First-principles data

With DFT-r2SCAN, we obtain for a (1 1 0)-oriented surface of Ca2SiO4 [P4/mmm, No. 123] a surface energy of 0.95 J/m².

Calculations on a (0 1 0)-oriented surface of Mn4OsIr2Ga [Pmm2, No. 25] with DFT-r2SCAN yield a surface energy of 2.06 J/m².

With DFT-r2SCAN, we obtain for a (3 1 0)-oriented surface of Mn2TiSn [Fm-3m, No. 225] a surface energy of 1.49 J/m².

With DFT-r2SCAN, we obtain for the (100) surface of α-CsHF2 [I4/mcm] a surface energy of 0.19 J/m².

With DFT-r2SCAN, we obtain for a (2 1 3)-oriented surface of Mn2ZnGa [I4/mmm, No. 139] a surface energy of 1.46 J/m².

With DFT-r2SCAN, we obtain for a (10-11)-oriented surface of akimotoite (MgSiO3) [R-3, No. 148] a surface energy of 1.28 J/m².

With DFT-r2SCAN, we obtain for the (10-14) surface of CoNi6Ga [R-3m] a surface energy of 1.98 J/m².

With DFT-r2SCAN, we obtain for a (1 3 1)-oriented surface of ScNiSi2 [Cmcm, No. 63] (non-spin-polarized) a surface energy of 1.45 J/m².

With DFT-PBEsol, we obtain for the (21-32) surface of Cr2Ru3Al [P-3m1] a surface energy of 2.86 J/m².

With r2SCAN+rVV10, we obtain for the (100) surface of Zn3TeSe2 [Imm2] a surface energy of 0.49 J/m².

Calculations on a (11-21)-oriented surface of IrB [P-6m2, No. 187] with DFT-r2SCAN yield a surface energy of 1.93 J/m².

Calculations on the (331) surface of KNa2P [Fm-3m] with DFT-r2SCAN yield a surface energy of 0.36 J/m².